(101) surface of α-cristobalite SiO2 with a single-silanol density of 4.9 nm⁻², C atom (in C12H29HfO4; bonded to H, O and 2 C; C-O 1.46 Å, C-C 1.51 to 1.52 Å) of reacted Hf(OiPr)4 (turned into C12H29HfO4 (with H from the slab, on O)), surface coverage 0.61 nm⁻² by PBEsol ΔSCF on r2SCAN+rVV10 geometries (remark: its lab check passed, but had no case like this; other products may be lower) => carbon 1s ionisation energy referred to the adsorbate-free surface's vacuum level after calibration against a single measured line 292.03 eV
a-InGaZnO4, In atom (bonded to 6 O; 3.64 Å from the defect) at an O vacancy (charge 0; the missing O was bonded to 1 In, 1 Ga and 1 Zn; nearest metals Ga at 1.7 Å, Zn at 1.8 Å, In at 2.4 Å, Zn at 3.2 Å and In at 3.4 Å) by LAK on r2SCAN geometries (remark: such values missed their lab check, which had only other elements; a learned potential made the glass) => ¹¹⁵In quadrupolar coupling constant C_Q -118 MHz